Computed values

RPBE//rev-vdW-DF2 predicts that Al(CH₃CH(CH₂)CH₃)3Cl* → Al(CH₃CH(CH₂)CH₃)3* + Cl* on the Al/Sc-terminated Al₃Sc(111) surface (remark: only an estimate, as no saddle converged) has an activation barrier from the adsorbed reactant of 0.29 eV.

DD-r2SCAN predicts that the Feᵢ defect in β-Si₃N₄ (μ_tot(q = -1) = 3 μB, μ_tot(q = -2) = 2 μB, q = -1 in a metastable atomic configuration) has a transition level above valence band (-1/-2) of 5.09 eV and a transition level below conduction band (-1/-2) of 1.86 eV.

PBEsol gives Ba-doped SrZrO₃ perovskite (4 Ba replacing Sr per 8 f.u.) (one SQS realization, cell and positions fully optimized at 0 GPa, Pmm2, axes apc ≤ bpc ≤ cpc) (remark: not checked against measurements; includes local shifts around the defects) a mean polar displacement of Zr along a of 0.000 Å, a mean polar displacement of Zr along b of 0.000 Å, a mean polar displacement of Zr along c of 0.001 Å and an ionic polarization from formal charges of 0.2 μC/cm².

harmonic transition-state theory on RPBE//rev-vdW-DF2 predicts that the reaction Ru(C2H5)Cp(CO)2* + H* → Ru(C2H5)(CO)2* + CpH* on Ru(0001) precovered with 10.1 H per nm² (1.59 nm² cell) (remark: the layer rearranges into a higher form than its reference, and a lower one may exist; the search may have missed a lower arrangement of the layer; a lower path, on which other bonds change too, may exist; only an estimate, as no saddle converged; may be too fast, as any rise to the separated fragments isn't counted) has a log10 of the forward rate constant in s⁻¹ (200 °C, per site at unit coverages) of -3.5, a log10 of the forward rate constant in s⁻¹ (300 °C, per site at unit coverages) of -0.5 and a log10 of the forward rate constant in s⁻¹ (400 °C, per site at unit coverages) of 1.7.

scalar-relativistic MP2 predicts that the isolated neutral Cu–Ga diatomic system (lowest state found, impact parameter b = 0, vs. Ecm) (remark: not checked against measurements; less sure, as one determinant describes the pair poorly) has a distance of closest approach (at 100 eV) of 0.996 Å and a distance of closest approach (at 300 eV) of 0.779 Å.

transition-state theory on rev-vdW-DF2//r2SCAN+rVV10 predicts that the reaction [C5H7O2]* + HfCl4 → Cl* + [C5H7O2]HfCl3* at a full inhibitor layer of acetylacetone (enol) (bound by Hacac → C5H7O2* + ½ H2; 2.7 per nm²), less one molecule per cell, on bare Co(0001) (1.47 nm² cell, gas at 10 Pa) (remark: not checked against measurements; a higher saddle may lie on the way; from a constrained structure, not a true saddle; the product can fall back, so it assumes a further step that takes 1 s; with estimated vibrations) has a log10 of the net rate per site in s⁻¹, ignoring competing reactions (150 °C) of -1.2, a log10 of the net rate per site in s⁻¹, ignoring competing reactions (250 °C) of -0.8 and a log10 of the net rate per site in s⁻¹, ignoring competing reactions (350 °C) of -0.5.

LAK on r2SCAN geometries predicts that a Ga atom (bonded to 4 O; 3.65 Å from the defect) at an O vacancy (charge +2; the missing O was bonded to 2 In and 1 Zn; nearest metals Zn at 2.1 Å, In at 2.4 Å, In at 2.4 Å, Zn at 3.0 Å and In at 3.3 Å) in amorphous 5:1:6 indium-gallium-zinc oxide (remark: such values missed their lab check; a learned potential made the glass; includes a lasting rearrangement of the glass) has a quadrupole coupling C_Q of ⁷¹Ga of -17.9 MHz.

r²SCAN gives the Taᵢ defect in 4H-SiC (4H polytype, charge -1, atom: Ta with 6 C at 2.21 to 2.38 Å and 6 Si at 2.27 to 2.41 Å, part of the defect) a Bader charge of Ta (ground state) of 0.35 e.